Calculated properties

Compound  Case  Method  Remark  Stable charge state q for any EF in the a-Al₂O₃ gap [e]
F-decorated O vacancy near the interface of amorphous Al₂O₃ on amorphous SiO₂  distance from interface 2 into the amorphous Al₂O₃: 1.2 Å  r2SCAN  one site in one model; shallow levels aren't counted  1